{"formula": "α-cristobalite SiO2(101) with 2.4 OSiMe3 and 2.4 OH per nm²", "case": "N atom (in C2H6N; bonded to 2 C, and to Si of the surface) of reacted Sn(NMe2)4 (split into C4H12N2Sn (with no bond to the surface), C2H6N (on Si) and C3H9N (with CH3 from the slab, with no bond to the surface)), coverage 0.61 per nm²", "xc": "r2SCAN ΔSCF on r2SCAN+rVV10 geometries", "remark": "its lab check passed, but had no case like this; one of several forms of this termination; other products may be lower", "binding energy Eb of the nitrogen 1s level with respect to the vacuum level of the surface without adsorbates (calibrated to one measured line) [eV]": 402.79}
{"formula": "a-Si₃N₄ with 4.3 NH₂/nm² and 4.3 NH/nm²", "case": "surface N atom (bonded to H and 2 Si, and to B of the adsorbate; donating an H bond to N; 1.0 Å below the adsorbate-free surface's top heavy atom) beside intact adsorbed BCl3, 0.86 nm⁻² coverage", "xc": "HSE06 ΔSCF on r2SCAN+rVV10 geometries", "remark": "its lab check passed, but had no case like this; one small patch, and a learned potential made the glass; the surface is metastable, as it has a lower form", "binding energy Eb of the nitrogen 1s level with respect to the vacuum level of the surface without adsorbates (calibrated to one measured line) [eV]": 402.78, "N 1s core-level shift with respect to the substrate line [eV]": 1.70}